Simulation summary

compound  system  functional  remark  result
amorphous In-Ga-Zn oxide (In:Ga:Zn = 10:1:1)  In atom (neighbours O at 2.06, 2.12, 2.21, 2.24, 2.24 and 2.63 Å; nearest metal In at 3.23 Å; 2.68 Å from the defect) at interstitial H (charge +1; as a hydroxyl; nearest metals In at 2.7 Å, In at 2.7 Å, In at 2.8 Å, In at 2.8 Å and In at 2.9 Å)  HSE06 on r²SCAN geometries  such values missed their lab check, which had only other elements; a learned potential made the glass  C_Q(¹¹⁵In) -230 MHz; asymmetry parameter η of the electric field gradient tensor 0.70
wurtzite AlN with 2.08% Be on the cation sublattice and 2.08% O on the anion sublattice  stress-free, one quasi-random Al47BeN47O cell, lowest unconstrained path found for polarization reversal in 48 formula units  r²SCAN  not checked against measurements  polarization switching barrier 87.6 meV per formula unit
TiN(111), with a full layer of O in the places of the next N, and H on one O in three versus amorphous SiO2 with 4.1 OH per nm²  initial uptake of Hf(NO3)4 with no inhibitor, precursor at 10 Pa  transition-state theory on optB88-vdW//r²SCAN+rVV10 (no better than guessing on published processes)  r2SCAN+rVV10 missed its lab check on sticking probabilities; first steps on ideal surfaces, not a film's selectivity; one patch of a glass that a learned potential made; the slab has a lower form; this approach missed its lab check on selectivity; uptake on oxidised TiN is rough  lg of the uptake rate on surface-oxidised TiN relative to that on SiO2, at 250 °C 1.5; lg of the uptake rate on surface-oxidised TiN relative to that on SiO2, at 350 °C 1.2
amorphous mixed oxide of indium, gallium and zinc in the atomic proportions 2:2:1  In atom (neighbours O at 2.05, 2.15, 2.26, 2.40 and 2.64 Å; H at 1.72 Å; nearest metal Ga at 3.20 Å; 1.72 Å from the defect) at interstitial H (charge -1; as H on metal; nearest metals In at 1.7 Å, Ga at 2.5 Å, Ga at 2.6 Å, Ga at 3.3 Å and Ga at 3.3 Å)  HSE06 ΔSCF on r²SCAN geometries  not checked against measurements; a learned potential made the glass; the structure isn't a minimum in HSE06; usually not the lowest form at this charge; without the cell's charged background, about 0.2 eV higher per unit of positive charge  E_B(In 3d) − ⟨E_B(In 3d, defect-free film)⟩ -0.08 eV
rutile TiO2 supercell (8 formula units) with 2 Y substituting for Ti and 2 Cl for O  lowest arrangement found, stress-free, space group Imma  DD-PBE0 on r²SCAN+rVV10 geometries  not checked against measurements  calculated E_gap 3.55 eV
ferroelectric orthorhombic HfO2  Al_i diffusion, path: the lowest for long-range travel along one line, charge +1  GGA-PBEsol  not checked against measurements  lowest principal value of the elastic dipole difference, saddle point minus orientation-averaged ground state (positive = expansive) -5.9 eV; intermediate principal value of the saddle-point elastic dipole tensor relative to the orientation-averaged ground state (positive = expansive) 2.4 eV; maximum eigenvalue of the elastic dipole difference P_saddle − ⟨P_gs⟩, with ⟨ ⟩ the average over orientations (positive = expansive) 11.8 eV
the reaction dmap* → CH3CHCH2N(CH3)CH3* + O* on Ni/Si-terminated NiSi(111)  dmap: 1-dimethylamino-2-propoxide  RPBE//rev-vdW-DF2  not checked against measurements  reaction energy for separately adsorbed reactants and products -1.12 eV
clean silicon (100) surface with buckled Si-Si dimers and p(2×2) periodicity  etch step (*Si)2(*SiF)SiF → the surface without it + SiF2(g) (SiF2 leaving, with its neighbour's F; once the site has reacted with 1 F2), 1.18 nm² cell  RPBE//r²SCAN+rVV10  not checked against measurements; for the first to leave a perfect terrace; it's only for a move to another site; its electronic state is in doubt; other bonds change too  ΔE to the adsorbed final state, prior to desorption 2.84 eV